Computed values

| compound | space group | case | functional | remark | result |
|---|---|---|---|---|---|
| Si(100)-(2×1), with one Cl on each dimer atom | - | reaction GeCl4 → GeCl3* + Cl* (opening one of the surface's Si-Si bonds), 1.18 nm² cell | r2SCAN+rVV10 | this method missed its lab check on barriers; a higher saddle may lie on the way; its electronic state is in doubt; the saddle covers only part of the step | activation barrier relative to the adsorbed state 2.18 eV; transition-state energy referenced to the reactants at infinite separation 1.89 eV |
| formation of the Sn(NH2)3⁺/H⁻ ion pair in electron collisions with free SnH(NH2)3 molecules | - | - | ωB97M-V//ωB97X-D3(BJ) | not checked against measurements; a structure keeps a stray imaginary mode | thermodynamic threshold energy at 0 K 8.78 eV |
| O interstitial in low-density amorphous InGaZnO4 (4.75 g/cm³) | - | - | DD-PBE0 | a learned potential made the glass; not checked against measurements, and a related check on crystals missed | σ[ε(0/-2)], site-to-site 0.20 eV; SD over sites of the (0/-2) CTL above the VBM 0.25 eV |
| the gas-phase dissociative electron attachment e⁻ + styrene → Ph⁻ + C2H3 | - | - | CCSD(T)//ωB97X-D3(BJ) | not checked against measurements | thermodynamic threshold energy at 0 K 3.82 eV |
| amorphous In-Ga-Zn-O (In:Ga:Zn = 1:3:2) | - | Ga atom (bonded to 4 O at 1.82 to 1.90 Å), defect-free, melt-quenched sample 5 | HSE06 on r2SCAN geometries | such values missed their lab check; a learned potential made the glass | ⁷¹Ga quadrupolar coupling constant C_Q 17.2 MHz |
| zinc-blende SiGe | F-43m | silicon-site nitrogen, ordered alloy, q = +1, Td | RPBE at r2SCAN's lattice | - | mean N–Ge distance over 4 neighbors of the defect N atom in a 64-site cell with one k-point 2.147 Å |
| SiHF3(ads) → SiHF2(ads) + F(ads) on the Ru(0001) surface | - | - | RPBE//rev-vdW-DF2 | the path may rise further; it probably has a faster way to split; only an estimate, as no saddle converged | energy of the activated complex relative to the reactant in the gas phase 1.33 eV |
| O vacancy with added 2 F near the interface of SiO2 on Si(001) (model 2) | - | within non-crystalline SiO2, 0.2 Å from interface no. 1 | HISS | one site in one model; not checked against measurements | binding energy of 2 F relative to free atoms (positive = bound), in charge state 0 before and after 10.60 eV; binding energy (positive if bound) relative to 2 free F atoms (Fermi level at the VBM of Si) 10.60 eV; binding energy (positive if bound) relative to 2 free F atoms (Fermi level at mid-gap of Si) 10.60 eV; binding energy (positive if bound) relative to 2 free F atoms (Fermi level at the CBM of Si) 10.60 eV |
| reaction Co(tmeda)Cl2* → Co(CH3N(CH2)CH2CH2N(CH3)CH3)Cl2* + H* on Al/Co-terminated CoAl(110) | - | tmeda: tetramethylethylenediamine | RPBE//rev-vdW-DF2 | this method puts whole depositions too far uphill; may include the slab's own magnetism | ΔE_rxn (species adsorbed separately) -0.23 eV |
| amorphous SiO2 with 4.1 OH per 100 Å² of surface | - | reaction iPrOH → OiPr* + H* (by O-H scission, opening one of the surface's Si-O bonds; iPrOH = isopropanol), in-plane cell area 1.45 nm², pressure of the gas 10 Pa | transition-state theory on r2SCAN+rVV10 | this method missed its lab check on sticking probabilities; a higher saddle may lie on the way; a lower path may exist; one patch of a glass that a learned potential made; the slab has a lower form; with estimated vibrations | Arrhenius activation energy Ea with the adsorbed state as initial state, T = 250 °C 1.32 eV; log10(ν / s⁻¹) of the reaction out of the adsorbed state at 250 °C 13.0; common logarithm of the forward reaction rate coefficient (per second, from the adsorbed state) at 250 °C 0.2; log10 of the backward rate constant (s⁻¹) at 250 °C 1.5; log10 of the site-normalised forward rate (s⁻¹) at 250 °C, reverse step neglected -3.1 |
| PhSH adsorbed on bare RuO2(110) | - | adsorbed without dissociation, 0.85/nm² | r2SCAN+rVV10 | the slab's magnetism is unchecked; the slab's magnetism is probably much exaggerated; at best metastable, as a reacted form is lower in r2SCAN+rVV10 | Bader charge on the adsorbate (net, positive for electron loss) 0.31 e; ΔΦ_ads -0.87 eV; absolute net spin population of the adsorbate from Hirshfeld analysis 0.03 μB |
| the reaction Ru(EtCp)2(g) + Al(CH3)3(g) → RuAl(s) + 17/7 cyclo[C(CHCH3)CHCHCHCH](g) + 53/14 H2(g) | - | - | rev-vdW-DF2 | this method missed its lab check, putting depositions too far uphill | ΔEel for the reaction 2.72 eV; Gibbs free energy change at 200 °C for gaseous reactants and products each at 1 bar -0.50 eV; Gibbs free energy change at 300 °C for gaseous reactants and products each at 1 bar -1.02 eV; Gibbs free energy change at 400 °C for gaseous reactants and products each at 1 bar -1.55 eV |